## H-passivated Si(100)-2×1 with each dimer atom bonded to one H, reaction Si-H* + Hf(NMe2)4 → Si-Hf(NMe2)3* + HNMe2 (Hf(NMe2)4 = tetrakis(dimethylamido)hafnium) at a full inhibitor layer of butylphosphonic acid (bound by BuPO3H2 + H* → PC4H10O3* + H2; 5.1 per nm²), 1.18 nm² cell, gas at 10 Pa
transition-state theory on optB88-vdW//r2SCAN+rVV10 results
remark: not checked against measurements; a surface atom is drawn up, over an unknown barrier; from a constrained structure, not a true saddle; its electronic state is in doubt; other bonds change too; with estimated vibrations
log10(k/s⁻¹) from the adsorbed state at 250 °C: -50.0

## bare W(110), reaction [C4H10O3P]* + MoOCl4 → Cl* + [C4H10O3P]MoOCl3* at a full inhibitor layer of butylphosphonic acid (bound by BuPO3H2 → PC4H10O3* + ½ H2; 5.4 per nm²), less one molecule per cell,, 1.48 nm² cell, gas at 10 Pa
transition-state theory on optB88-vdW//r2SCAN+rVV10 results
remark: not checked against measurements; each molecule is taken to wait as the bound ion; from a constrained structure, not a true saddle; the adsorbed precursor is ionized, so this holds only at about one per cell; the reference layer relaxed to a lower form; with estimated vibrations
log10(k/s⁻¹) from the adsorbed state at 400 °C: 1.8

## amorphous Si3N4 with 4.3×10¹⁴ cm⁻² NH2 and 4.3×10¹⁴ cm⁻² NH, reaction RuO4 → RuO4* (in which the surface's Si-N bond parts) at a full inhibitor layer of trichloro(propyl)silane (bound by Si(nPr)Cl3 + H* → SiC3H7Cl2* + HCl; 2.6 per nm²), 1.16 nm² cell, gas at 10 Pa
transition-state theory on optB88-vdW//r2SCAN+rVV10 results
remark: not checked against measurements; from a constrained structure, not a true saddle; its edge-sharing tetrahedra may be unusually reactive; its electronic state is in doubt; one patch of a glass that a learned potential made; the slab has a lower form; with estimated vibrations
log10(k/s⁻¹) from the adsorbed state at 250 °C: -27.0

## TiN(100) (clean surface), reaction toluidine → C7H8N* + H* (by N-H scission, with the H going to the surface's N; toluidine = p-toluidine), 1.16 nm² cell, gas at 10 Pa
transition-state theory on rev-vdW-DF2//r2SCAN+rVV10 results
remark: this method missed its lab check on sticking probabilities; with estimated vibrations
log10(k/s⁻¹) from the adsorbed state at 250 °C: 5.8

## amorphous HfO2 film surface with an areal OH density of 6.7/nm², reaction Hf(NMe2)4 → HfC8H24N4(H)* (in which the surface's O-H bond parts, with what it took from the surface in brackets; Hf(NMe2)4 = tetrakis(dimethylamido)hafnium) at a full inhibitor layer of ethanol (bound by EtOH + OH* → C2H5O* + H2O; 5.9 per nm²), less one molecule per cell,, 1.19 nm² cell, gas at 10 Pa
transition-state theory on HSE06-D3(BJ)//r2SCAN+rVV10 results
remark: not checked against measurements; one patch of a glass that a learned potential made; with estimated vibrations
log10(k/s⁻¹) from the adsorbed state at 250 °C: 2.7

## Cu2O(100) with a bridging OH density of 5.6 nm⁻², as a model of the native oxide on Cu, reaction Ru(cymene)(chd) → C16H21Ru* + H* (by C-H scission; Ru(cymene)(chd) = (1,3-cyclohexadiene)(p-cymene)ruthenium), 1.43 nm² cell, gas at 10 Pa
transition-state theory on optB88-vdW//r2SCAN+rVV10 results
remark: r2SCAN+rVV10 missed its lab check on sticking probabilities; a lower path may exist; crowded by its periodic images; with estimated vibrations
log10(k/s⁻¹) from the adsorbed state at 250 °C: -3.6

## pristine Ru(0001), reaction triazole → C2H2N3* + H* (by N-H scission; triazole = 1,2,4-triazole), 1.01 nm² cell, gas at 10 Pa
transition-state theory on rev-vdW-DF2//r2SCAN+rVV10 results
remark: this method missed its lab check on sticking probabilities; with estimated vibrations
log10(k/s⁻¹) from the adsorbed state at 250 °C: 10.2

## pristine Co(0001), reaction Hf(NMe2)4 → Hf(NMe2)3* + NMe2* (Hf(NMe2)4 = tetrakis(dimethylamido)hafnium) at a full inhibitor layer of (dimethylamino)trimethylsilane (bound by SiMe3(NMe2) → SiC5H14N* + ½ H2; 2.0 per nm²), less one molecule per cell,, 1.47 nm² cell, gas at 10 Pa
transition-state theory on rev-vdW-DF2//r2SCAN+rVV10 results
remark: not checked against measurements; an unconfirmed saddle; the inhibitors move aside, over an unknown barrier; with estimated vibrations
log10(k/s⁻¹) from the adsorbed state at 250 °C: 10.9
log k_b (base 10, backward reaction, s⁻¹) at 250 °C: 9.0
log10(forward TOF / s⁻¹) at 250 °C, without the back reaction: 4.0

## methylated amorphous SiO2 with 2.8 Si-CH3/nm² and 1.4 OH/nm² (model of SiOCH), reaction O-H* + MoO2Cl2 → O-MoO2Cl* + HCl at a full inhibitor layer of butylphosphonic acid (bound by BuPO3H2 + OH* → PC4H10O3* + H2O; 0.7 per nm²), 1.45 nm² cell, gas at 10 Pa
transition-state theory on optB88-vdW//r2SCAN+rVV10 results
remark: not checked against measurements; an unconfirmed saddle; one patch of a glass that a learned potential made; the slab may have a lower form; with estimated vibrations
log10(k/s⁻¹) from the adsorbed state at 400 °C: 2.1

## bare Cu(111), reaction [C2H5O]* + Ru(EtCp)2 → EtCp* + [C2H5O]Ru(EtCp) (Ru(EtCp)2 = bis(ethylcyclopentadienyl)ruthenium) at a full inhibitor layer of ethanol (bound by EtOH → C2H5O* + ½ H2; 4.7 per nm²), less one molecule per cell,, 1.48 nm² cell, gas at 10 Pa
transition-state theory on rev-vdW-DF2//r2SCAN+rVV10 results
remark: not checked against measurements; a lower path may exist; an inhibitor lifts off the surface, over an unknown barrier; from a constrained structure, not a true saddle; with estimated vibrations
log10(k/s⁻¹) from the adsorbed state at 250 °C: -10.0

## pristine Mo(110), reaction MoO2Cl2 → MoO2Cl2* (between the inhibitors) at a full inhibitor layer of pivalic acid (bound by tBuCOOH → C5H9O* + O* + ½ H2; 2.6 per nm²), 1.54 nm² cell, gas at 10 Pa
transition-state theory on rev-vdW-DF2//r2SCAN+rVV10 results
remark: not checked against measurements; from a constrained structure, not a true saddle; the inhibitors move aside, over an unknown barrier; the top may be a constrained point on the way into the layer; with estimated vibrations
log10(k/s⁻¹) from the adsorbed state at 400 °C: 8.8

## amorphous TiO2 at 4.1 OH per nm² with surface O-MoO2Cl* formed via O-H* + MoO2Cl2 → O-MoO2Cl* + HCl, reaction MoO2Cl* + H2 → MoHOCl(OH)*, 1.46 nm² cell, gas at 10 Pa
transition-state theory on HSE06-D3(BJ)//r2SCAN+rVV10 results
remark: not checked against measurements; one patch of a glass that a learned potential made; the precursor's own reaction is doubtful; with estimated vibrations
log10(k/s⁻¹) from the adsorbed state at 250 °C: -6.4

## amorphous MoO3 slab with a surface OH density of 4.1 per nm², modeling the native oxide on molybdenum, reaction O-H* + MoOF4 → O-MoF4(OH)*, 1.46 nm² cell, gas at 10 Pa
transition-state theory on ωB97M-V//r2SCAN+rVV10 results
remark: r2SCAN+rVV10 missed its lab check on sticking probabilities; an upper limit; from a constrained structure, not a true saddle; one patch of a glass that a learned potential made; with estimated vibrations
log10(k/s⁻¹) from the adsorbed state at 250 °C: -0.9

## a-WO3 with 4.1 OH/nm² (W native oxide model), reaction O-[C3H9Si]* + Ru(EtCp)2 → O-Ru(EtCp)* + [C3H9Si]EtCp (Ru(EtCp)2 = bis(ethylcyclopentadienyl)ruthenium) at a full inhibitor layer of (dimethylamino)trimethylsilane (bound by SiMe3(NMe2) + H* → SiC3H9* + C2H7N; 2.7 per nm²), less one molecule per cell,, 1.46 nm² cell, gas at 10 Pa
transition-state theory on rev-vdW-DF2//r2SCAN+rVV10 results
remark: not checked against measurements; from a constrained structure, not a true saddle; one patch of a glass that a learned potential made; with estimated vibrations
log10(k/s⁻¹) from the adsorbed state at 250 °C: -41.2